Computed values

adsorbed H atom (H_ad) on free-standing monolayer 1T-SnS₂; dielectric-dependent range-separated hybrid r2SCAN; most stable charge state for E_F at midgap 1 e; upper end of the range of stable charges 1 e; minimum stable charge state -1 e
isolated neutral P–Ti diatomic system, lowest state found, a positive value means Ti is the positive end of the dipole; scalar-relativistic r2SCAN; electric dipole moment at an internuclear distance of 1 Å 2.44 D; electric dipole moment at an internuclear distance of 1.1 Å 2.48 D; electric dipole moment at an internuclear distance of 1.2 Å 1.87 D; electric dipole moment at an internuclear distance of 1.3 Å -0.08 D; electric dipole moment at an internuclear distance of 1.4 Å 0.99 D; electric dipole moment at an internuclear distance of 1.5 Å 1.75 D
isolated neutral Na–Ba diatomic system, best candidate found for the electronic ground state; scalar-relativistic r2SCAN; HOMO eigenvalue at an interatomic distance of 1.8 Å -2.78 eV; HOMO eigenvalue at an interatomic distance of 2 Å -2.85 eV; HOMO eigenvalue at an interatomic distance of 2.2 Å -2.85 eV; HOMO eigenvalue at an interatomic distance of 2.4 Å -2.75 eV; HOMO eigenvalue at an interatomic distance of 2.6 Å -2.60 eV; HOMO eigenvalue at an interatomic distance of 2.8 Å -2.44 eV
gaseous Ga(CH2Ph)Cl2, name: (benzyl)dichlorogallium; PBE0-D3(BJ)//ωB97X-D3(BJ); vertical ionisation energy (VIE) 8.68 eV
saddle point for the gas-phase SiHCl₃ + H₂O₂ → SiHCl₂OOH + HCl protonolysis reaction, along the singlet reaction coordinate; ωB97X-D3(BJ); distance between the H and Cl atoms of the bond being made 1.65 angstrom; MBO of the forming H–Cl bond 0.42
a-In–Ga–Zn–O with cation ratio In:Ga:Zn = 3:1:2, In atom (bonded to 6 O; to 5 O without the defect; 3.42 Å from the defect) at an O vacancy holding one H (charge +1; as H on metal; the missing O was bonded to 4 In; nearest metals In at 2.0 Å, In at 2.3 Å, In at 2.4 Å, In at 2.4 Å and In at 3.4 Å); HSE06 on r2SCAN geometries (remark: such values missed their lab check, which had only other elements; a learned potential made the glass; the structure isn't a minimum in HSE06; includes a lasting rearrangement of the glass; the sign means little, as η is near 1); C_Q (e²qQ/h) of ¹¹⁵In -231 MHz
gas-phase DEA pathway of SnF₄(OH₂) with SnF₄⁻ as the ionic fragment and H₂O as the neutral fragment; B2GP-PLYP-D3(BJ)//ωB97X-D3(BJ) (remark: not checked against measurements); 0 K thermochemical limit for the reaction -1.77 eV
gaseous Ti(NH2)(NMe2), name: amido(dimethylamido)titanium; ωB97M-V//ωB97X-D3(BJ) (remark: the singlet is spin-contaminated, so the true gap is probably about twice this; a structure keeps a stray imaginary mode); E_el(S = 0) − E_el(S = 1) 0.30 eV
a-Ga₂O₃, Ga atom (with a share of the trapped electrons; neighbours O at 1.81, 1.91 and 1.96 Å; nearest metal Ga at 2.48 Å; 1.55 Å from the defect) at an O vacancy (charge 0; the missing O was bonded to 4 Ga; nearest metals Ga at 1.5 Å, Ga at 1.8 Å, Ga at 2.3 Å, Ga at 2.3 Å and Ga at 3.4 Å); DFT-r2SCAN (remark: such values missed their lab check; a learned potential made the glass); ⁷¹Ga quadrupolar coupling constant C_Q -32.9 MHz; quadrupole asymmetry parameter η 0.28
a-TiO₂ (4.1 OH/nm²), reaction O-H* + RuCpEt(CO)2 → O-Ru(C5H5)(CO)2* + C2H6 (RuCpEt(CO)2 = dicarbonyl(cyclopentadienyl)(ethyl)ruthenium), simulation cell cross-section 1.46 nm²; r2SCAN+rVV10 (remark: not checked against measurements; one patch of a glass that a learned potential made); reaction energy with the products still adsorbed, referenced to the separated reactants -1.42 eV; overall reaction energy, separated reactants to separated products -1.10 eV; byproduct desorption energy, E_des 0.32 eV
H_i in a-In-Ga-Zn-O (In:Ga:Zn = 4:1:1), number of atoms: 174, sample index: 4, Fermi level: CBM, reference: ½H₂; HISS (remark: a learned potential made the glass; not checked against measurements); formation energy of the energetically most favourable site, charge +1 -1.32 eV; formation energy at the energetically preferred site for net charge -1, taking only the hydride form for the -1 state 0.21 eV
reaction of adsorbed Al(CH₃)₂ClI with adsorbed TiI₃ to give adsorbed Ti(CH₃)I₃ and adsorbed Al(CH₃)ClI on Al-terminated γ-TiAl(110); rev-vdW-DF2 (remark: the saddle is only one stage's, and another may be higher; the barrier may be too low, as DFT didn't follow the whole path; DFT didn't follow the whole path); d_TS(Al-C), breaking bond 3.24 angstrom; length of the forming C-Ti bond in the transition state 2.46 angstrom; imaginary frequency of the transition state (magnitude, rigid slab) 23 cm-1; net Bader charge on the adsorbate in the activated complex -1.56 e; zero-point energy contribution to the forward activation barrier -0.01 eV
gas-phase DI channel e⁻ + SeF₆ → 2e⁻ + SeF₅⁺ + F; r2SCAN-D4//ωB97X-D3(BJ) (remark: not checked against measurements); 0 K thermochemical limit for the reaction 14.49 eV
gaseous CF3CF2CH3, name: 1,1,1,2,2-pentafluoropropane; r2SCAN-D4//ωB97X-D3(BJ) (remark: not checked against measurements; the ion is at best metastable); adiabatic electron affinity (anion strongly elongated) -0.66 eV; anion VDE (highly stretched anion) 2.27 eV
the first intermediate in the aqueous cleavage of the Si-Si bond of Si(OH)2-Si on an edge of a ten-atom cage cut from silicon and capped with H, as on a (100) face (a cluster model of silicon) by HF2⁻, 3 further explicit waters, etchant at 1 mol/L, associative path; at this point: adduct; ωB97M-V/SMD//B3LYP-D4; Si–Si(leaving group) Wiberg bond index 0.74; IAO-derived charge of the silicon center 1.30 e; IAO charge on the leaving Si -0.11 e; Si–F Wiberg index for the newly created bond 0.39
B-O₅Ta₂ in C2/c, monoclinic, silicon at an interstitial site; DD-RSH-CAM (remark: a lower state may be missing; this method missed its lab check on levels); zero-phonon line (ZPL) for hole capture at q = +3 4.56 eV; lattice reorganization energy λ (h⁺ capture, initial q = +3) 1.15 eV; average phonon energy ⟨ħω⟩ for hole trapping at a defect of charge +3 82 meV; lower bound to the Huang-Rhys S factor for hole capture at a centre in charge state +3 13.9; classical barrier ΔE_b for non-radiative hole capture in the +3 charge state 2.53 eV; luminescence peak if a centre of charge +3 captures a hole radiatively 3.41 eV
reaction between surface-bound IrCl(CO)₃ and SiH₃ yielding Ir(CO)₃ and SiH₃Cl adsorbates on the Si-terminated (011) face of IrSi (axes chosen so that b < a < c); harmonic transition-state theory on RPBE//rev-vdW-DF2 (remark: only an estimate, as no saddle converged; further bonds break past the saddle); log10 of the forward rate coefficient in s⁻¹ per surface site at 200 °C, for unit coverages of the reactants 1.4; log10 of the forward rate coefficient in s⁻¹ per surface site at 300 °C, for unit coverages of the reactants 3.3; log10 of the forward rate coefficient in s⁻¹ per surface site at 400 °C, for unit coverages of the reactants 4.6; common logarithm of the rate constant of the back reaction in s⁻¹ per site, at 300 °C and unit coverages 9.5
Al₂SiO₅ (amorphous), one H2O molecule, at rest in the deepest energy well of a single cell, centered 1.87 Å from the closest atom of the undisturbed matrix, with a closest contact of 1.39 Å between H and O; r2SCAN+rVV10 (remark: a learned potential made the glass; for the intact gas, which may also react with the glass); overall charge on the molecule by Bader partitioning -0.10 e; largest bond distance within the molecule 1.063 angstrom; max. glass-atom displacement 0.62 angstrom; deformation energy of the glass 0.85 eV
gaseous C2F6, name: hexafluoroethane; binary-encounter-Bethe (BEB) theory on Hartree-Fock orbitals with an ωB97M-V threshold (remark: not checked against measurements; its ionization threshold is unsure); rate coefficient for ionization by electron impact (Maxwell–Boltzmann distribution, k_BT_e = 2 eV) 7e-18 m³/s; rate coefficient for ionization by electron impact (Maxwell–Boltzmann distribution, k_BT_e = 3 eV) 1.4e-16 m³/s; rate coefficient for ionization by electron impact (Maxwell–Boltzmann distribution, k_BT_e = 5 eV) 2.2e-15 m³/s; rate coefficient for ionization by electron impact (Maxwell–Boltzmann distribution, k_BT_e = 10 eV) 2.3e-14 m³/s
first transition state in the aqueous cleavage of the Si-Si bond of Si(SiH3)F2-SiH3 (a cluster model of silicon) by OH⁻ with N(CH3)4⁺, 3 further explicit waters, etchant at 1 mol/L, its parts already together, associative path; at this point: Si-O forms and 2 H transfers; B3LYP-D4/C-PCM; Si–Si_LG distance (LG: leaving group) 2.345 angstrom; magnitude of the imaginary wavenumber 495 cm-1; internuclear distance of the nascent Si–O bond 2.279 angstrom; angle of the bond being formed to the leaving-group bond 83 °
atomic Cl adsorbed on hydroxylated wurtzite ZnO(0001), with 5.6 bridging OH per nm², adsorbate surface density 0.92 × 10¹⁸ m⁻²; r2SCAN+rVV10 (remark: the program warned about an electronic state; a self-trapped state could be lower; the gap nearly closes, so it's sensitive to the cell and method; the slab has an unscreened polarization field; a bond of the surface opens); Bader net charge on the adsorbed molecule or its fragments -0.73 e; adsorption-induced vacuum level shift 1.13 eV; magnitude of the net Hirshfeld spin moment on the adsorbate 0.00 μ_B
bare Pnma-NiSi(010) (shortest cell edge along b), reacted AlHMe2 (split into CH4Al (on Ni and Si) and CH3 (on Si)), adsorbed at a surface density of 0.89 × 10¹⁴ per cm²; r2SCAN on r2SCAN+rVV10 geometries (remark: the thin slab distorts; the surface is metastable, as it has a lower form; other products may be lower); Φ (with adsorbate) 4.71 eV
bare Rh(111) surface, surface Rh atom (bonded to 9 Rh, and to I of the adsorbate; level with the adsorbate-free surface's top heavy atom; one of 6 alike) beside reacted SiH2I2 (split into SiH (on Rh), H (on Rh) and 2 × I (on Rh)), adsorbed at a surface density of 1.01 × 10¹⁴ per cm²; RPBE ΔSCF on r2SCAN+rVV10 geometries (remark: its lab check passed, but had no case like this; other products may be lower); Fermi-referenced Rh 3d5/2 XPS binding energy calibrated to a single measured peak 306.92 eV; Rh 3d5/2 core-level shift with respect to the substrate line -0.30 eV
reaction ZrF₄(g) + e⁻ → ZrF₃⁻(g) + F(g); ωB97M-V//ωB97X-D3(BJ) (remark: not checked against measurements); 0 K thermochemical limit for the reaction 5.70 eV
zinc-blende CdS in F4̄3m, cubic, hydrogen at an interstitial site; DFT-HSE06; q_max (stable charge states) 1 e; lowest thermodynamically stable charge state 0.00 e
a-In–Ga–Zn–O with cation ratio In:Ga:Zn = 2:1:1, O atom (bonded to 1 In, 2 Ga and 1 Zn; 2.53 Å from the defect) at interstitial H (charge -1; as a hydroxyl; nearest metals Zn at 2.5 Å, Zn at 2.6 Å, In at 2.6 Å, In at 2.8 Å and Ga at 2.8 Å); DFT-r2SCAN (remark: not checked against measurements; a learned potential made the glass; metals trap two of the electrons, and in HSE06 such forms are almost never as stable as charge +1; includes a lasting rearrangement of the glass; without the cell's charged background, about 0.2 eV higher per unit of positive charge; with the core hole its sign may differ); O 1s binding energy shift in the initial-state approximation, relative to the O mean in the pristine film 0.26 eV; initial-state O 1s core-level binding energy shift relative to the same atom in the defect-free structure 0.40 eV
GaP, zinc incorporated on the gallium sublattice; HSE06 + a hydrogenic model with r2SCAN's band mass (remark: not checked against measurements); acceptor ionization energy (0/1-) 0.06 eV; acceptor level (0/1-) below E_c 2.20 eV; vs measured: GaP (zincblende, F-43m): defect level above the valence band = 0.0697 eV (for Zn, shallow acceptor, Ga site), defect level above the valence band = 0.0697 eV (for Zn, acceptor, Ga site)
free-standing (011) slab of polar orthorhombic (Pca21) ZrO₂ with 8 cation layers, 1×2 slab, polar c axis, OH⁻ and H⁺ adsorbed on the positive and negative faces respectively, 3 of each per 76 Å² cell; r2SCAN+rVV10 (remark: not checked against measurements; it may have no barrier to the lower form; only metastable); ⟨d_M–O⟩ for μ_2-O at the negative polar surface 2.04 angstrom; average Bader charge of O bonded to 2 cations at the negative polar face -1.33 e; ⟨d_M–O⟩ for μ_3-O at the negative polar surface 2.12 angstrom; average Bader charge of O bonded to 3 cations at the negative polar face -1.32 e; mean bond length ⟨d⟩ between OH and its 1 cation neighbour on the face with negative bound charge 2.04 angstrom; Bader charge averaged over OH species bonded to 1 cation at the surface with negative bound charge -0.66 e
AlMe2Cl adsorbed on bare α-Al2O3(0001), 0.73 intact molecules per nm²; HSE06-D3//r2SCAN+rVV10 (remark: not checked against measurements); adsorption energy relative to half a free dimethylaluminium chloride molecule, [AlMe2Cl]2 -3.86 eV
reaction WFCl₄(g) + e⁻ → WFCl₃⁻(g) + Cl(g); PBE0-D3(BJ)//ωB97X-D3(BJ) (remark: not checked against measurements); 0 K thermochemical limit for the reaction 0.89 eV
the gas-phase reaction AsMe2F → AsMe2 + F; PBE0-D3(BJ); r(As-F), leaving ligand, reactant geometry 1.765 angstrom; Wiberg-Mayer bond order to the leaving group (total) 0.66; relaxed force constant of the dissociating bond 368 N/m; Σq_Bader over the atoms of the leaving ligand, reactant state -0.71 e; vertical bond dissociation energy, electronic energy only 448 kJ mol⁻¹
gaseous GeMe3(OH), name: hydroxytrimethylgermane; binary-encounter-Bethe (BEB) theory on Hartree-Fock orbitals with an ωB97M-V threshold (remark: not checked against measurements); total electron-impact ionization cross section at 70 eV 13.6 Å²; total electron-impact ionization cross section at 100 eV 13.3 Å²; total electron-impact ionization cross section at 200 eV 10.5 Å²; total electron-impact ionization cross section at 500 eV 6.18 Å²; total electron-impact ionization cross section at 1000 eV 3.74 Å²